Computed values

formula & system & theory & remark & result \\
\hline
In-Zn-O in the amorphous phase (In:Zn at. ratio 5:1) & O atom (bonded to 4 In; 2.58 Å from the defect) at an O vacancy (charge +2; the missing O was bonded to 3 In; nearest metals In at 2.3 Å, In at 2.5 Å, In at 3.2 Å, In at 3.6 Å and In at 3.7 Å) & LAK on r2SCAN geometries & such values missed their lab check; a learned potential made the glass; includes a lasting rearrangement of the glass & quadrupole coupling C_Q of ¹⁷O 2.49 MHz \\
amorphous In-Ga oxide (In:Ga = 1:1) & O atom (bonded to 3 In and 1 Ga; to 3 In without the defect; 2.34 Å from the defect) at an O vacancy holding one H (charge +1; as H on metal; the missing O was bonded to 2 In and 1 Ga; nearest metals Ga at 1.7 Å, In at 2.2 Å, In at 2.3 Å, In at 3.6 Å and In at 3.7 Å) & r2SCAN meta-GGA & such values missed their lab check; a learned potential made the glass & quadrupole coupling C_Q of ¹⁷O 2.64 MHz; field-gradient asymmetry η 0.58 \\
amorphous oxide with a metal composition of In:Ga:Zn = 1:3:2 & O atom (bonded to 1 In and 2 Ga; 3.40 Å from the defect) at an O vacancy (charge 0; the missing O was bonded to 1 In, 2 Ga and 1 Zn; nearest metals In at 1.6 Å, Ga at 2.0 Å, Zn at 2.1 Å, Ga at 2.2 Å and Zn at 3.6 Å) & LAK on r2SCAN geometries & such values missed their lab check; a learned potential made the glass & quadrupole coupling C_Q of ¹⁷O 4.49 MHz \\
In-Ga-O in the amorphous phase (In:Ga at. ratio 2:1) & O atom (bonded to 3 In and 1 Ga at 2.02 to 2.28 Å), defect-free, quenched sample 7 & HSE06 on r2SCAN geometries & such values missed their lab check; a learned potential made the glass & quadrupole coupling C_Q of ¹⁷O 2.04 MHz \\
amorphous oxide with a metal composition of In:Ga:Zn = 5:1:6 & O atom (bonded to 1 In and 2 Zn at 1.86 to 2.03 Å), defect-free, quenched sample 5 & HSE06 on r2SCAN geometries & such values missed their lab check; a learned potential made the glass & quadrupole coupling C_Q of ¹⁷O 4.40 MHz \\
Ga$_2$O$_3$ with an amorphous structure & O atom (bonded to 3 Ga; 2.46 Å from the defect) at interstitial H (charge -1; as H on metal; nearest metals Ga at 1.6 Å, Ga at 1.9 Å, Ga at 2.9 Å, Ga at 3.0 Å and Ga at 3.4 Å) & HSE06 on r2SCAN geometries & such values missed their lab check; a learned potential made the glass; usually not the lowest form at this charge; includes a lasting rearrangement of the glass & quadrupole coupling C_Q of ¹⁷O 5.90 MHz \\
In-Ga-O in the amorphous phase (In:Ga at. ratio 1:2) & O atom (bonded to 1 In and 2 Ga at 1.83 to 2.23 Å), defect-free, quenched sample 8 & r2SCAN meta-GGA & such values missed their lab check; a learned potential made the glass & quadrupole coupling C_Q of ¹⁷O -3.64 MHz; field-gradient asymmetry η 0.78 \\
amorphous In-Ga oxide (In:Ga = 1:5) & O atom (bonded to 2 Ga at 1.78 to 1.80 Å), defect-free, quenched sample 3 & r2SCAN meta-GGA & such values missed their lab check; a learned potential made the glass & quadrupole coupling C_Q of ¹⁷O 4.47 MHz; field-gradient asymmetry η 0.77 \\